Calculated properties

cubic TaN(100) grown on cubic KCl(100)
functional: r2SCAN+rVV10
remark: this method failed a lab check: work of separation
work of separation W_sep: 0.464 J m-2

CoSi/InGaAs2(110) stack
functional: r2SCAN with HSE06 band edges
remark: this method failed a lab check: a barrier's change between two contacts on one III–V crystal; this method failed a lab check: a barrier's change between two nitrides or other such compounds on Si or Ge
n-SBH: 0.0424 eV
p-SBH: 0.477 eV

hexagonal Ru(0001)/trigonal SiO2(01-11), lattice match 3
functional: r2SCAN+rVV10 with HSE06 band edges
remark: this method failed a lab check: a barrier's change between two metals on one substrate
n-SBH: 3.45 eV
p-SBH: 4.42 eV

cubic perovskite KTaO3(110) grown on monoclinic LaTaO4(001), lattice match 2
functional: r2SCAN+rVV10
work of separation W_sep: 1.17 J m-2
shortest nearest-neighbor distance across the interface: 2.21 Å
potential step due to the interface dipole: -1.71 eV